Calculated properties

| Formula | Symmetry | System | Theory | Remark | Result |
|---|---|---|---|---|---|
| scandium cobalt nickel carbide (ScCo<sub>2</sub>NiC) | P4/mmm | - | r2SCAN | - | N(E) within ~0.4 eV of E<sub>F</sub> 0.631 states/eV per atom |
| nickel aluminum germanide (Ni<sub>2</sub>AlGe<sub>3</sub>) | C222<sub>1</sub> | - | HSEsol+SOC | - | N(E) within ~0.4 eV of E<sub>F</sub> 0.205 states/eV per atom |
| Sc<sub>6</sub>Ru<sub>5</sub>Sn intermetallic | C2/m | - | PBEsol | - | N(E) within ~0.4 eV of E<sub>F</sub> 0.439 states/eV per atom |
| V2Ru | I4/mmm | - | LDA | - | N(E) within ~0.4 eV of E<sub>F</sub> 0.837 states/eV per atom |
| yttrium scandium gallium oxide (YSc<sub>5</sub>Ga<sub>2</sub>O<sub>2</sub>) | Amm2 | - | r2SCAN | - | N(E) within ~0.4 eV of E<sub>F</sub> 0.679 states/eV per atom; G<sub>H</sub> 68.43 GPa; VRH-averaged elastic modulus E 166.9 GPa; Y<sub>3</sub>GaO–Sc<sub>3</sub>GaO mixing energy (Cmcm endmembers as reference) 27.95 meV atom⁻¹; isotropic Poisson ratio (VRH) 0.220; longitudinal sound velocity v<sub>l</sub> (polycrystalline) 6.411 km s⁻¹ |
| Au<sub>2</sub>AgCuIn<sub>2</sub> intermetallic | P-4m2 | - | BEEF-vdW | - | N(E) within ~0.4 eV of E<sub>F</sub> 0.370 states/eV per atom |
| PdAgO3 | Cmmm | neutral O vacancy (3-fold site), 30-atom cell | r2SCAN | doubtful: the average over energy may be far from the value at the Fermi level itself, and can even change the other way | N(E) within ~0.4 eV of E<sub>F</sub> 0.393 states/eV per atom |
| SrCo2PAs | I4mm | Ir substituting for Co, 1 in 10 | BEEF-vdW | - | N(E) within ~0.4 eV of E<sub>F</sub> 0.677 states/eV per atom; DOS spin polarization near E<sub>F</sub> 16.62 %; net μ<sub>spin</sub> per cell 3.235 μ_B; maximum local spin moment 0.433 μ_B |